Calculated properties

ScGeNbO6 in P-1 / DFT (r2SCAN) / formation energy -2.81 eV/atom
Mg3InN3 in P2/m / DFT (r2SCAN) / formation energy -0.64 eV/atom
AgZrO3 (silver zirconium oxide) in Pc / DFT (r2SCAN) / formation energy -2.26 eV/atom
MnTc3O8 (manganese technetium oxide) in P2 / DFT (r2SCAN) / formation energy -1.75 eV/atom
FePdSbO5 in Cc / r2SCAN+U+rVV10 / formation energy -1.28 eV/atom
Hf3CdB4 (hafnium cadmium boride) in P3m1 / DFT (r2SCAN) / formation energy -0.81 eV/atom
FeNiSi (iron nickel silicide) in Pnma, spin-unpolarized / DFT (r2SCAN) / formation energy -0.17 eV/atom
YBiIrSe5 (yttrium bismuth iridium selenide) in P-3m1 / r2SCAN+rVV10 / formation energy -0.83 eV/atom
Ba-Cd-In-Bi compound BaCdInBi2 in R-3m / r2SCAN+rVV10 / formation energy -0.53 eV/atom
Nb3SbS6 in Cm / r2SCAN+rVV10 / formation energy -1.10 eV/atom
Ru6Si (ruthenium silicide) in P21/m / DFT (r2SCAN) / formation energy -0.15 eV/atom
SbS2 in C2/m / r2SCAN+rVV10 / formation energy -0.26 eV/atom
ZrSi2N4 in Cmce / DFT (r2SCAN) / formation energy -1.22 eV/atom
SrNb2O5 in P2/m, no spin / DFT (r2SCAN) / formation energy -3.00 eV/atom
AuCuGeSe3 in Cc / r2SCAN+rVV10 / formation energy -0.20 eV/atom
Au2RuO6 in C2/m / DFT (r2SCAN) / formation energy -0.38 eV/atom
Sr2Pd2O5 (strontium palladium oxide) in P21/m / DFT (r2SCAN) / formation energy -1.69 eV/atom
Sn3O5Te in Pca21 / r2SCAN+rVV10 / formation energy -1.60 eV/atom
SrCaSc2O5 (strontium calcium scandium oxide) in Cmcm / DFT (r2SCAN) / formation energy -3.52 eV/atom
Sn2TaO6 (tin tantalum oxide) in P2/c / r2SCAN+rVV10 / formation energy -2.32 eV/atom
Ni2HfO5 (nickel hafnium oxide) in Pbam / hybrid DFT (HSE06) / formation energy -1.96 eV/atom
Ga2CrO5 (gallium chromium oxide) in P63/mmc / r2SCAN+U / formation energy -1.92 eV/atom
Ga2TeSe in R3m / r2SCAN+rVV10 / formation energy -0.51 eV/atom
Al2SiO5 in C2/m / DFT (r2SCAN) / formation energy -3.05 eV/atom [experiment: Al2SiO5 (phase not stated): formation enthalpy = -3.3558 eV/atom (298 K)]